DFT results

Q: What does r2SCAN on r2SCAN+rVV10 geometries give for intact adsorbed CF3COOH on adsorbate-free Si(100) with buckled Si-Si dimers in a p(2×2) arrangement (coverage 0.85 per nm²) (remark: at best metastable, as a reacted form is lower)?
A: The shift of the vacuum level by the adsorbate (relative to the adsorbate-free surface) is 0.11 eV.

Task: estimate the LAK result for CsCl-type MgRh (remark: not checked against measurements).
Answer: ballistic conductance per area (across the (001) plane) 0.960 ×10¹⁵ S/m², ballistic conductance per area (across the (110) plane) 0.966 ×10¹⁵ S/m², ballistic conductance per area (across the (111) plane) 0.998 ×10¹⁵ S/m² and ballistic conductance per area (mean over all planes) 0.971 ×10¹⁵ S/m²

Q: What does PBE0-D3(BJ)//ωB97X-D3(BJ) give for the homogeneous gas reaction of Co(CO)3 with N2O yielding CoO(CO)3 and N2 by transfer of an oxygen atom (remark: the same calculation in ωB97M-V missed its lab check on activation energies; spin-contaminated)?
A: The transition-state enthalpy at 298 K (relative to the separated reactants, doublet path, step 2 of 2) is 92.6 kJ/mol.

Q: What does transition-state theory on optB88-vdW//r2SCAN+rVV10 give for the reaction Ru(EtCp)(NC4H4) → Ru(EtCp)* + NC4H4* (Ru(EtCp)(NC4H4) = (ethylcyclopentadienyl)(pyrrolyl)ruthenium) at a full inhibitor layer of (dimethylamino)trimethylsilane (bound by SiMe3(NMe2) → SiC5H14N* + ½ H2; 1.9 per nm²), less one molecule per cell, on bare Ru(0001) (1.57 nm² cell, gas at 10 Pa) (remark: not checked against measurements; from a constrained structure, not a true saddle; the product can fall back, so it assumes a further step that takes 1 s; with estimated vibrations)?
A: The log10 of the net rate per site in s⁻¹, ignoring competing reactions (150 °C) is 1.9, the log10 of the net rate per site in s⁻¹, ignoring competing reactions (250 °C) is 1.7 and the log10 of the net rate per site in s⁻¹, ignoring competing reactions (350 °C) is 1.6.

Task: estimate the HSE06 result for a missing oxygen atom adjacent to hydrogen at an interstitial site in alpha-quartz silicon(IV) oxide (P3_221, no. 154) (charge 0, spin 1/2, about C1 symmetry, nucleus: O with 2 Si at 1.61 Å, 2.94 Å from the atom with the most spin) (remark: this charge is never the stable one).
Answer: principal ¹⁷O hyperfine value (smallest in size) -52.2 MHz, principal ¹⁷O hyperfine value (middle in size) -52.4 MHz, principal ¹⁷O hyperfine value (largest in size) -73.3 MHz and core-polarization part of the isotropic ¹⁷O hyperfine coupling 4.52 MHz

Q: What does r2SCAN+rVV10 give for a free-standing (100) slab of monoclinic (P21/c) HfO2 with 6 cation layers (at +3% biaxial strain, bare) (remark: not checked against measurements)?
A: The mean bond length in cation layer 1 (counted from the surface, mean of both faces) is 2.075 Å, the mean bond length in cation layer 2 (counted from the surface, mean of both faces) is 2.138 Å and the mean bond length in cation layer 3 (counted from the surface, mean of both faces) is 2.143 Å.

Q: What does HSE06 on r2SCAN+rVV10 geometries give for tetragonal HfO2:Si (P42/nmc, Si at 6.25% of cations) (clamped to the polar phase's (001) plane at +1% biaxial strain, in its own lowest orientation, one quasi-random Hf30Si2O64 cell) (remark: not checked against measurements; the tetragonal cell is distorted, and is tetragonal only on average)?
A: The calculated band gap (counting any defect levels) is 6.25 eV.

Q: What does r2SCAN give for an O atom (bonded to 1 In, 1 Ga and 1 Zn; 3.38 Å from the defect) at interstitial H (charge -1; as H on metal; nearest metals In at 1.9 Å, In at 2.1 Å, Ga at 3.1 Å, Zn at 3.3 Å and Zn at 3.5 Å) in InGaZnO4 in a low-density amorphous state at 5.24 g/cm³ (remark: not checked against measurements; a learned potential made the glass; usually not the lowest form at this charge; without the cell's charged background, about 0.2 eV higher per unit of positive charge; with the core hole its sign may differ)?
A: The initial-state O 1s binding-energy shift (relative to its element's mean in the defect-free film) is -0.14 eV and the initial-state O 1s binding-energy shift (relative to the same atom without the defect) is 0.09 eV.

Q: What does B3LYP-D4/C-PCM give for the fourth transition state in the aqueous cleavage of the Sn-O bond of Sn(CH3)(OH)2-OSn(OH)2CH3 (a cluster model of a tin-oxo resist) by HF2⁻ with NH4⁺ (3 further explicit waters, etchant at 1 mol/L, its parts already together, a path on which the metal first binds the new group; at this point: Sn-O breaks)?
A: The Sn-O distance (bond to the leaving group) is 3.284 Å and the magnitude of the imaginary frequency is 49 cm-1.

Q: What does rev-vdW-DF2 on r2SCAN+rVV10 geometries give for the reaction Si-CH3 + NH3 → Si-NH2 + CH4 of one molecule with one Si-CH3 bond in hydrogenated a-SiCN containing 39 atom % H (Si36N22C28H54 supercell) (at one 1.87 Å bond picked as typical, with the attacked Si bonded to 1 N and 3 C, and the leaving C to 3 H and 1 Si at angles of 105°, 113° and 116° to the bond) (remark: the same calculation in r2SCAN+rVV10 missed its lab check on reaction energies; the glass is a bond-switching model)?
A: The reaction energy (from the free gas and the empty glass, with the by-product removed to the gas, negative if favourable) is -0.74 eV.

Task: estimate the HSE06 on r2SCAN geometries result for an O atom (bonded to 2 In and 2 Zn at 1.95 to 2.35 Å) in amorphous indium gallium zinc oxide with an atomic ratio of In:Ga:Zn = 5:1:3 (defect-free, quenched sample 4) (remark: such values missed their lab check; a learned potential made the glass).
Answer: quadrupole coupling C_Q of ¹⁷O 2.46 MHz

Q: What does PBE0-D3(BJ)//ωB97X-D3(BJ) give for dissociative electron ionisation of an isolated FeI2(CO) molecule into FeI(CO)⁺, atomic iodine and 2 outgoing electrons (remark: not checked against measurements; includes a large, rough spin-orbit shift)?
A: The thermochemical threshold energy at 0 K is 10.37 eV.

Task: estimate the ωB97M-V//ωB97X-D3(BJ) result for gaseous IrI (name: iridium monoiodide) (remark: a ground state's spin is unsure).
Answer: change in the anion's energy on relaxing from the neutral's geometry -0.05 eV

Task: estimate the PBE0-D3(BJ) result for the gas-phase reaction LaCp2(iBu) → LaCp2 + iBu (remark: not checked against measurements).
Answer: bond dissociation enthalpy at 298 K 250.1 kJ/mol and reaction entropy at 298 K and 1 bar 173 J/(mol K)

Task: estimate the scalar-relativistic PBE0 result for a free pair of neutral manganese and tungsten atoms (lowest electronic state found, relative to the separate atoms) (remark: not checked against measurements).
Answer: interaction energy (0.7 Å apart) 673.7 eV, interaction energy (0.8 Å apart) 373.1 eV and interaction energy (0.9 Å apart) 211.8 eV

Task: estimate the LAK on r2SCAN geometries result for an O atom (neighbours In at 2.08 Å (which has 5 O), In at 2.17 Å (4 O), In at 2.19 Å (5 O); 2.56 Å from the defect) at an O vacancy (charge +1; the missing O was bonded to 2 In and 2 Zn; nearest metals In at 1.7 Å, Zn at 2.2 Å, Zn at 2.5 Å, In at 2.6 Å and Zn at 2.9 Å) in amorphous indium-zinc oxide (1:2 In:Zn) (remark: not checked against measurements; a learned potential made the glass; it may ionize in a larger cell; this form is never the stable one in HSE06).
Answer: isotropic ¹⁷O hyperfine coupling -54.9 MHz, principal ¹⁷O hyperfine value (smallest in size) -43.6 MHz, principal ¹⁷O hyperfine value (middle in size) -43.8 MHz and principal ¹⁷O hyperfine value (largest in size) -77.3 MHz

Q: What does harmonic transition-state theory on rev-vdW-DF2 give for the reaction Mo((CH3)3CN)(N(CH3)2)* → Mo(N(CH3)2)* + (CH3)3CN* on Mo(321) (remark: this method missed its lab check on barriers)?
A: The log10 of the backward rate constant in s⁻¹ (300 °C, per site at unit coverages) is 7.4.

Q: What does B2GP-PLYP-D3(BJ)//ωB97X-D3(BJ) give for the gas-phase ion-pair formation e⁻ + AlH2(iPr) → AlH2⁻ + iPr⁺ + e⁻ (remark: not checked against measurements)?
A: The thermochemical threshold energy at 0 K is 9.37 eV.

Task: estimate the PBEsol result for a perovskite SrTiO3 supercell of 8 formula units with 1 Ti replaced by Zn and another 2 by Nb (lowest arrangement found, stress-free, space group P1, pseudocubic axes a ≤ b ≤ c) (remark: the same calculation in PBEsol on the r2SCAN+rVV10 structure missed its lab check; functionals give different space groups).
Answer: optical permittivity along a 5.76, optical permittivity along b 5.75 and optical permittivity along c 5.68

Q: What does PBEsol on rescaled r2SCAN geometries give for a freestanding (110) thin film (t = 1.41 nm) of CuAl2 (copper dialuminide) (I4/mcm, no. 140) (13 atomic layers, both faces Al-terminated and cut 1.35 Å above the next Al layer) (remark: this method missed its lab check on elements' work functions)?
A: The work function is 4.38 eV.

Q: What does scalar-relativistic r2SCAN give for a free pair of neutral iron and silver atoms (lowest electronic state found, relative to the separate atoms) (remark: not checked against measurements)?
A: The interaction energy (0.7 Å apart) is 568.3 eV, the interaction energy (0.8 Å apart) is 331.5 eV, the interaction energy (0.9 Å apart) is 202.8 eV, the interaction energy (1 Å apart) is 128.1 eV, the interaction energy (1.1 Å apart) is 82.44 eV and the interaction energy (1.2 Å apart) is 52.96 eV.

Task: estimate the binary-encounter-Bethe (BEB) theory on Hartree-Fock orbitals with an ωB97M-V threshold result for gaseous Co(OMe) (name: methoxocobalt) (remark: not checked against measurements; its ionization threshold is unsure; Hartree-Fock's electronic state may differ from DFT's; a ground state's spin is unsure; spin-contaminated).
Answer: peak total electron-impact ionization cross section 7.64 Å² and electron energy at the peak of the ionization cross section 82 eV

Task: estimate the r2SCAN result for Mo substituting for Al at the Σ3 (112)[1-10] symmetric tilt grain boundary in CsCl-type RuAl (1.15 solute atoms per nm²).
Answer: shortest Mo-Ru distance 2.53 Å, shortest Mo-Al distance 3.01 Å, Bader charge of the Mo solute 0.84 e and expansion normal to the boundary, relative to the clean one 0.03 Å

Task: estimate the r2SCAN result for S substituting for Si at the (111) twin boundary in MnP-type NiSi (substituting for Si 1.1 Å from the boundary plane, one solute atom per 1.14 nm²) (remark: not checked against measurements).
Answer: segregation energy from a substitutional site in bulk NiSi (negative if bound) -0.56 eV

Task: estimate the ωB97M-V//ωB97X-D3(BJ) result for the gas-phase dissociative electron attachment e⁻ + GaPhCl2 → GaPhCl⁻ + Cl (remark: not checked against measurements).
Answer: thermochemical threshold energy at 0 K 2.20 eV

Q: What does optB88-vdW//rev-vdW-DF2 give for the reaction 6 Al(CH3)3(g) + 1/2 [ScCl3]2(g) → Al3Sc(s) + 3 AlCl(g) + 18 CH3(g) (remark: this method missed its lab check, putting depositions too far uphill)?
A: The electronic reaction energy is 36.68 eV, the reaction free energy with each gas at 1 bar (200 °C) is 25.88 eV, the reaction free energy with each gas at 1 bar (300 °C) is 23.97 eV and the reaction free energy with each gas at 1 bar (400 °C) is 22.09 eV.

Q: What does r2SCAN+rVV10 give for a freestanding Hf0.5Zr0.5O2 membrane with (111) faces and 5 cation layers, derived from the polar oIII polymorph (Pca2_1) (polar axis c, Hf and Zr in alternate planes, 1×2 cell, with 1 × (OH⁻ added on the positive face and H⁺ added on the negative face) per 91 Å² cell) (remark: not checked against measurements)?
A: The mean cation Bader charge in cation layer 1 (counted from the polarization's positive face) is 2.64 e, the mean cation Bader charge in cation layer 2 (counted from the polarization's positive face) is 2.67 e, the mean cation Bader charge in cation layer 3 (counted from the polarization's positive face) is 2.68 e, the mean cation Bader charge in cation layer 4 (counted from the polarization's positive face) is 2.68 e and the mean cation Bader charge in cation layer 5 (counted from the polarization's positive face) is 2.65 e.

Q: What does DD-PBE0 give for amorphous indium gallium zinc oxide (In:Ga:Zn = 2:3:1 in atomic ratio) with interstitial fluorine (at a site where it rests at charge -1 as a fluoride ion, with F bonded to Ga at 1.98 Å, In at 2.19 Å, Fermi level at the conduction band minimum, against ½F2) (remark: a learned potential made the glass; not checked against measurements; one site in one model)?
A: The formation energy (charge -1) is -3.77 eV.

Task: estimate the RPBE result for oxygen at an interstitial site in PdSi (palladium monosilicide) (Pnma, no. 62) (remark: not checked against measurements).
Answer: formation energy relative to that of O's most stable site (extreme Pd-rich limit, where a native defect costs no energy) 0.81 eV, formation energy relative to that of O's most stable site (extreme Si-rich limit, where a native defect costs no energy) 1.83 eV and formation energy relative to that of O's most stable site (chemical potentials midway between their two extremes) 1.15 eV

Q: What does PBE0-D3(BJ)//ωB97X-D3(BJ) give for cleavage of the Rh(CO)4–SiH3 bond in gas-phase Rh(SiH3)(CO)4 (remark: not checked against measurements)?
A: The bond dissociation energy at 0 K is 2.59 eV.

Q: What does r2SCAN+rVV10 give for epitaxial V strained to the in-plane lattice of Au(110) (1 monolayer)?
A: The work function is 3.53 eV, the shortest distance from the first layer to substrate Au is 2.69 Å, the Bader charge per atom of the first layer is 0.95 e, the magnitude of the top layer's Hirshfeld spin moment per atom is 2.86 μB and the top layer's d-band centre relative to the Fermi level is 0.80 eV.

Task: estimate the DD-PBE0 on r2SCAN geometries result for an extra Ir atom in amorphous Si3N4 (mean over cells' lowest sites) (remark: not checked against measurements; a learned potential made the glass; the guest binds to a flaw of the glass in some cells).
Answer: transition level above valence band (+2/+1) 1.05 eV and transition level above valence band (+1/-1) 2.12 eV